When the reaction Ti* + 4 CF3COOH(g) → Ti vacancy holding 4 H + Ti(CF3COO)4(g) at a top Ti atom (originally bonded to 5 O) on bare anatase TiO2 (101) slab (cell area 1.55 nm²) is calculated with r2SCAN+rVV10 (remark: this method missed its lab check on which materials etch; the last uptake includes an O atom's return to its site), the overall reaction energy per atom removed is -0.80 eV.
We ran r2SCAN ΔSCF on r2SCAN+rVV10 geometries on an S atom (bonded to 2 O, and to O of the surface) of intact adsorbed SO2 on (-111)-oriented monoclinic HfO2 after surface hydroxylation (2.3 × 10¹⁴ terminal and 2.3 × 10¹⁴ bridging OH groups/cm²) (at a coverage of 0.76/nm²) (remark: its lab check passed, but had no case like this; less sure, as electrons probably drifted into a level that the hole pulls down) and found that its S 2p3/2 binding energy (referenced to the vacuum level of the adsorbate-free surface, calibrated to one measured line) is 172.47 eV.
When the reaction P-O + HBr → P-Br + H-O of one molecule with one P-O bond in borophosphosilicate glass (Si28B6P4O75, B:P:Si = 3:2:14) (for a representative 1.58 Å bond between the P under attack (bound to 4 O) and the leaving-group O (bound to 1 B and 1 P, bond angle 140°)) is calculated with PBE0-D3(BJ) on r2SCAN+rVV10 geometries (remark: not checked against measurements; the glass is a bond-switching model), the energy of the pre-reaction complex relative to the gas-phase molecule and the bare glass is -0.40 eV.
We ran r2SCAN+rVV10 with HSE06 band edges on the Pd_Al defect in ordered AlSb0.5As0.5 [P-4m2, No. 115] (alloy with ordered site occupancies, growth conditions best suited to forming the defect, μ_Pd − μ_Pd(elemental) = -1.36 eV, μ_Al − μ_Al(elemental) = -0.48 eV) (remark: not checked against measurements) and found that its defect formation energy at the valence band maximum (q = +1) is 2.30 eV, its defect formation energy at the valence band maximum (q = 0) is 2.68 eV, its defect formation energy at the valence band maximum (q = -1) is 3.54 eV, its defect formation energy at the valence band maximum (q = -2) is 4.91 eV, its defect formation energy at the valence band maximum (q = -3) is 7.05 eV and its formation energy (EF = Eg/2) is 2.68 eV.
We ran RPBE ΔSCF on r2SCAN+rVV10 geometries on a surface Au atom (bonded to 9 Au, and to Mo of the adsorbate; level with the adsorbate-free surface's top heavy atom; Au-Au 2.78 to 2.98 Å, Au-adsorbate Mo 2.64 Å) beside the adsorbed product of the step MoCl5 → MoCl4* + Cl* on bare Au(111) (coverage 0.86 per nm²) (remark: its lab check passed, but had no case like this; the real surface's full reconstruction is left out; the product may have lower forms) and found that its binding energy of the Au 4f7/2 photoemission line (zero at the Fermi level, calibrated using one measured line) is 84.01 eV and its ΔEB(Au 4f7/2) relative to the substrate line is 0.07 eV.
We ran LDA on rescaled PBEsol geometries on the surface step with line direction [3-31] on the (110) plane of MoSi2 (C11b type, unreconstructed surface, single-layer step) (remark: not checked against measurements; fitted to a few narrow terraces) and found that its inverse-square step repulsion constant A (A/w² contribution to the step energy per length at separation w) is 360 meV Å.
When O2 adsorbed on fluorinated α-Al2O3(1-102), with 8.2 terminal F and 8.2 bridging F per nm² (coverage 0.82 per nm², intact) is calculated with RPBE-D3//r2SCAN+rVV10 (remark: not checked against measurements; the surface is metastable, as it has a lower form), the adsorption energy, defined as E(adsorbate/surface) − E(surface) − E(free adsorbate) is -0.08 eV.
We ran LAK ΔSCF on r2SCAN geometries on a Zn atom (neighbours O at 1.94, 1.96 and 2.03 Å; H at 1.70 Å; nearest metal Zn at 3.00 Å; 1.7 Å from the defect) at an O vacancy holding one H (charge -1; as H on metal; the missing O was bonded to 2 In and 2 Zn; nearest metals Zn at 1.8 Å, In at 2.3 Å, In at 2.4 Å, Zn at 2.7 Å and Zn at 3.6 Å) in amorphous indium zinc oxide with an atomic In:Zn ratio of 1:5 (remark: not checked against measurements; a learned potential made the glass; it may ionize in a larger cell; metals trap two of the electrons, and in HSE06 such forms are almost never as stable as charge +1; without the cell's charged background, about 0.2 eV higher per unit of positive charge) and found that its Zn 2p BE shift vs. mean Zn BE of the defect-free film is 0.17 eV.
We ran r2SCAN+rVV10 on a Sb atom (in Cl2Sb; bonded to 2 Cl, and to O of the surface) of the adsorbed product of the step O-H* + SbCl3 → O-SbCl2* + HCl on α-cristobalite SiO2(101) with 4.9 single silanols per nm² (coverage 0.61 per nm²) (remark: the product may have lower forms) and found that its d_min(Sb–Cl) is 2.36 Å, its longest Sb–Cl bond length is 2.41 Å, its interatomic distance of the Sb-O bond (adsorbate to substrate) is 1.93 Å and its height relative to the topmost heavy atom of the surface before adsorption is 1.2 Å.
We ran rev-vdW-DF2 on (CH3)2NNH2 coadsorbed with acac on Ir(111) (acac preadsorbed at 3.1 nm⁻²) (1.61 nm² cell, acac: acetylacetonate) (remark: the layer has a lower arrangement that the search missed; the search may have missed a lower arrangement of the layer) and found that its maximum C–N bond distance in the adsorbate is 1.46 Å and its N-N bond length of the adsorbed species is 1.43 Å.
When the gas-phase dissociative electron attachment e⁻ + Y(SMe)3 → Y(SMe)2 + SMe⁻ is calculated with CCSD(T)//ωB97X-D3(BJ) (remark: not checked against measurements), the thermochemical threshold at 0 K is 2.07 eV.
We ran transition-state theory with Eckart tunneling on ωB97M-V//ωB97X-D3(BJ) (ωB97X-V for some structures) on the gas-phase reaction of ReCl5 with (CH3)3CNH2 to form Re((CH3)3CNH)Cl4 by proton transfer and HCl elimination (remark: this method missed its lab check on rates; strong spin-orbit coupling is left out) and found that its log₁₀ of the second-order rate constant (cm³ molecule⁻¹ s⁻¹) in the infinite-pressure limit at 100 °C is -15.8, its log₁₀ of the second-order rate constant (cm³ molecule⁻¹ s⁻¹) in the infinite-pressure limit at 200 °C is -15.6, its log₁₀ of the second-order rate constant (cm³ molecule⁻¹ s⁻¹) in the infinite-pressure limit at 300 °C is -15.5 and its log₁₀ of the second-order rate constant (cm³ molecule⁻¹ s⁻¹) in the infinite-pressure limit at 400 °C is -15.4.
When an O atom (bonded to 1 In and 2 Ga; 2.81 Å from the defect) at an O vacancy holding one H (charge +1; as H on metal; the missing O was bonded to 3 Ga; nearest metals Ga at 1.8 Å, Ga at 1.8 Å, Ga at 3.3 Å, Ga at 3.4 Å and Ga at 3.4 Å) in amorphous In-Ga-Zn-O (In:Ga:Zn = 1:3:2) is calculated with r2SCAN (remark: not checked against measurements; a learned potential made the glass; without the cell's charged background, about 0.2 eV higher per unit of positive charge; with the core hole its sign may differ), the O 1s binding energy shift in the initial-state approximation, relative to the O mean in the pristine film is 0.39 eV and the initial-state O 1s core-level binding energy shift relative to the same atom in the defect-free structure is 0.06 eV.
We ran r2SCAN+rVV10 on a neutral N atom on Si's site in clean Si(001)-2×1 capped by two atomic layers of Ge (surface supercell of 2.36 nm²) (remark: includes a rearrangement of the surface) and found that its mean N–host bond distance at a third-layer site beneath a dimer row is 2.01 Å, its mean nearest-neighbour N–host distance in the fourth atomic layer, between dimer rows is 1.83 Å, its mean N–host bond length in the fourth atomic layer (under a dimer row) is 1.82 Å and its mean distance from nitrogen in the sixth atomic layer to its bonded host neighbours is 1.84 Å.
When the etch step (*N)2(*NH)SiH + HF(g) + H2O(g) → (*N)2(*NH)SiF + H2(g) + H2O(g) (HF replacing H, with H2O as the proton's relay) on β-Si3N4(0001) slab capped with 6.0 NH2/nm² and 6.0 NH/nm² (in-plane cell area of 1.50 nm²) is calculated with RPBE//r2SCAN+rVV10 (remark: r2SCAN+rVV10 missed its lab check on barriers; a higher saddle may lie on the way), the E_act (adsorbed reactants → TS) is 2.04 eV.
We ran RPBE on r2SCAN geometries on the Co_Nb defect in NbSi2 [P6_222, No. 180] and found that its Co magnetic moment is 0 μ_B.
When the Al_Si–Si_C pair in 4H-SiC (lowest formation energy configuration for each q) is calculated with HSE06 (remark: not checked against measurements), the formation energy relative to the unstrained crystal at -1.5% hydrostatic volume strain, defect charge 0 is 373 meV, the formation energy relative to the unstrained crystal at +1.5% hydrostatic volume strain, defect charge 0 is -366 meV, the E_form(ε_biax = -2%) − E_form(ε_biax = 0), (001) plane, q = 0 is 1175 meV, the E_form(ε_biax = +2%) − E_form(ε_biax = 0), (001) plane, q = 0 is -1112 meV, the formation energy change ΔE_form of the defect in charge state 0 (uniaxial stress ∥ [100], -1% strain) is 226 meV and the formation energy change ΔE_form of the defect in charge state 0 (uniaxial stress ∥ [100], +1% strain) is -226 meV.
We ran r2SCAN molecular dynamics on one impact of a neutral 50 eV Ar atom on surface obtained by adding 13.5 F atoms per nm² to pristine Si(100) with tilted dimers in p(2×2) order (incident at 30° from the normal, on a line that passes 1.53 Å from F 1.0 Å above the top and 1.74 Å from F 0.9 Å above the top, slab at 0 K) (remark: one trajectory, not a mean) and found that its Ar projectile depth at deepest penetration (from the topmost host atom, positive downward) is 2.03 Å, its distance of closest approach between the projectile and any F atom is 1.63 Å, its distance of closest approach between the projectile and any Si atom is 1.51 Å, its maximum recoil energy of any Si target atom is 8.89 eV and its maximum recoil energy of any F target atom is 11.69 eV.
When a Pb adatom on Rh(111) is calculated with PBEsol, the nearest-neighbour distance to Rh at the preferred adsorption site is 2.73 Å, the adatom height at the lowest-energy site, relative to the outermost atom of the clean surface is 2.26 Å, the Bader charge at the most stable site is 0.52 e, the magnitude of the adatom's Hirshfeld magnetic moment (spin only) at the lowest-energy site is 0.00 μ_B and the E_hcp − E_fcc is 0.002 eV.
We ran r2SCAN on a single layer of SnS-type SnGeSeTe with Ge and Te in the upper sublayer and Sn and Se in the lower sublayer (after relaxation of an initially polar structure) (remark: not checked against measurements) and found that its cation effective charge over the full polar displacement is 5.3 e.
When gaseous Hf(NMe2)3(NSi2H6) (name: tris(dimethylamido)(disilylamido)hafnium) is calculated with G0W0@ωB97X-D3(BJ)//ωB97X-D3(BJ) (remark: not checked against measurements), the EB of occupied level 13 (numbered from the HOMO, degenerate levels grouped) is 15.0 eV, the EB of occupied level 14 (numbered from the HOMO, degenerate levels grouped) is 15.4 eV, the EB of occupied level 15 (numbered from the HOMO, degenerate levels grouped) is 16.0 eV, the EB of occupied level 16 (numbered from the HOMO, degenerate levels grouped) is 16.7 eV, the EB of occupied level 17 (numbered from the HOMO, degenerate levels grouped) is 18.0 eV and the EB of occupied level 18 (numbered from the HOMO, degenerate levels grouped) is 19.8 eV.
When SnO2 [P4_2/mnm, No. 136] (rutile-type structure, shear on (010) along [001], other stresses relaxed) is calculated with PBEsol (remark: not checked against measurements; another distortion may set in much earlier), the engineering shear strain at peak shear stress is 42 %.
We ran optB88-vdW//rev-vdW-DF2 on CH2CH2I on I-precovered Mo(110) (5.3 I/nm²) (A = 1.12 nm²) (remark: the same calculation in rev-vdW-DF2 missed its lab check on clean surfaces; the layer rearranges into a higher form than its reference, and a lower one may exist; an adsorbed state may be short-lived) and found that its adsorption energy difference from the bare surface (positive if weaker) is 0.60 eV.
We ran RPBE on r2SCAN+rVV10 geometries on one Re atom on free-standing monolayer 1T-PtS2 with two S vacancies, one in each face and as close as they can be (remark: not checked against measurements; may not be converged; the empty opening is metastable; a lower state that displaces an atom of the sheet isn't counted) and found that its energy barrier for passing through the monolayer from its lowest-energy site is 1.39 eV.